Simulation summary

formula  case  method  remark  log10 of the Eyring rate per bond in s⁻¹ (80 °C, 1 mol/L of etchant)
HF<sub>2</sub>⁻-induced Ge–Ge cleavage of GeH<sub>2</sub>(GeH<sub>3</sub>)-GeH<sub>3</sub> in water (cluster model for Ge)  explicit solvation by 6 extra waters, 1 molar etchant, direct channel, not via an adduct  PBE0-D3(BJ)/SMD//B3LYP-D4  this method missed its lab check; the change with temperature is unreliable; rough, as its top isn't a saddle; ωB97M-V's barriers for Ge and SiGe are far above those from measured etch rates  -11.6